Computed values

## Sc₃GaO₆ (space group R3, No. 146)
r2SCAN results
remark: doubtful: it includes the strain energy of another functional's geometry
ΔE_mix vs. R3̄ Ga₂O₃ and R3̄ Sc₂O₃: 15.82 meV atom⁻¹